Q: What does GGA-PBEsol give for Ca3AsBr3 (space group #221) (on the lattice of Ca3AsCl3) (remark: without LO-TO splitting)?
A: The maximum zone-center phonon frequency (no LO-TO splitting) is 238 1/cm.

Q: What does PBE+D3(BJ) give for α-HgI$_{2}$ (space group P4$_{2}$/nmc) ((001)-plane biaxial strain: +2.4%, cell clamped out of plane) (remark: doubtful)?
A: The relative permittivity ε$_{r}$ (electronic contribution, averaged over directions) is 6.061 and the directionally averaged long-wavelength refractive index is 2.462.
When unstrained HgI2 (P42/nmc) is measured, the refractive index is 2.5 (at 589 nm).

Task: estimate the SevenNet-l3i5 (machine-learned potential) result for Sn$_{5}$Si$_{7}$ (space group P3m1).
Answer: formation energy 0.2 eV/atom

Task: estimate the HSE06@PBE result for ordered In$_{0.75}$Ga$_{0.125}$Al$_{0.125}$N (space group P3m1) (-1.5% strain applied along the [0001] axis).
Answer: computed direct band gap 1.377 eV

Q: What does GGA-PBE give for InNi$_{2}$Sb (space group Pmn2$_{1}$) (+2% strain applied along the [100] axis)?
A: The electronic DOS in a window of about ±0.2 eV centered on the Fermi energy is 0.382 states/eV per atom, the ΔE vs. the undeformed cell is 0.685 meV/atom and the longitudinal stress in uniaxial tension (+) or compression (−) is 0.615 GPa.

Task: estimate the DFT-LDA result for TiVS4 (space group P-3m1) (-2.4% biaxial strain in the (0001) plane, other dimensions held).
Answer: net magnetic moment μ 0.0 Bohr magnetons per atom

Task: estimate the PET-OMat-S (machine-learned potential) result for LaBa$_{2}$SbO$_{6}$ (space group R$\bar{3}$) ((0001) plane strained biaxially by +1%).
Answer: ΔE vs. the undeformed cell 1.963 meV/atom and ⟨σ$_{∥}$⟩ (tension positive) 1.902 GPa

Task: estimate the HSE06@PBE result for rock-salt RbBr.
Answer: computed direct band gap 5.450 eV
Experiment gives it a band gap of 7.4 eV (rocksalt).

Task: estimate the PET-OMat-S (machine-learned potential) result for MnNa$_{2}$F$_{4}$ (space group I4/mmm).
Answer: maximum zone-centre vibrational frequency of the computational cell 516.9 1/cm

Q: What does r2SCAN meta-GGA give for ZrAl$_{2}$PbO$_{6}$ (space group R32)?
A: The mean atomic volume is 10 Å3/atom.

Q: What does GGA-PBE give for ordered Hf$_{0.5}$Zr$_{0.5}$GeO$_{4}$ (space group I$\bar{4}$) ((001) plane strained biaxially by -1%)?
A: The m$_{e}$* is 0.81 mₑ.

Q: What does GGA-PBEsol give for ordered Mg$_{0.25}$Zn$_{0.75}$S (space group P3m1) ((0001)-plane biaxial strain: +3%, cell clamped out of plane)?
A: The average nearest-neighbour interatomic distance is 2.369 Å, the shortest S nearest-neighbour distance is 2.348 Å and the largest S–ligand distance in the first coordination shell is 2.492 Å.